Simulation summary

* Co1 Ni7 Si8(-111) surface (P-1): the study of adsorption in HSE06+D4 (starting from r2SCAN's structures) adsorption energy of Cl by HSE06+D4 -1.53 eV